DFT results

Formula, Space group, Theory, Result
VMo₅B₄(211) surface, P4/m, r²SCAN, surface energy 2.98 J/m2
Fe₅Ge₂, C2/m, r²SCAN, density 8.06 g/cm³; energy above competing phases 59 meV/atom; cohesive energy 4.45 eV/atom; states at Fermi level 0.52 per eV per atom